When the transition state for diffusion of P into the Si/Ti-terminated C54-TiSi2(131) surface (axes a < b < c, 1.4 P atoms/nm², between its most stable site up to 2.15 Å deep and that 2.15 to 4.3 Å deep) is calculated with rev-vdW-DF2 (remark: the saddle leads to a state with a displaced host atom), the P local-mode frequency, lower of two normal to the migration path, host frozen is 292 cm⁻¹ and the P vibrational frequency (higher of two transverse modes, frozen lattice) is 407 cm⁻¹.

When subsurface interstitial P under the Co/Si-terminated CoSi2(110) surface (1.2 P atoms/nm², most stable site 2.15 to 4.3 Å deep) is calculated with rev-vdW-DF2, the frozen-host frequency of the lowest-lying of the three vibrational modes of the phosphorus atom is 297 cm⁻¹, the intermediate frequency among the three frozen-host vibrational modes of the phosphorus atom is 357 cm⁻¹ and the frozen-host frequency of the hardest of the three vibrational modes of the phosphorus atom is 370 cm⁻¹.

When subsurface interstitial P under the Si/Ti-terminated TiSi(210) surface (axes b < c < a, 1.0 P atoms/nm², most stable site up to 2.15 Å deep) is calculated with rev-vdW-DF2 (remark: metastable, as a structure with a displaced host atom lies over 1 eV lower), the frozen-host frequency of the lowest-lying of the three vibrational modes of the phosphorus atom is 281 cm⁻¹, the intermediate frequency among the three frozen-host vibrational modes of the phosphorus atom is 362 cm⁻¹ and the frozen-host frequency of the hardest of the three vibrational modes of the phosphorus atom is 439 cm⁻¹.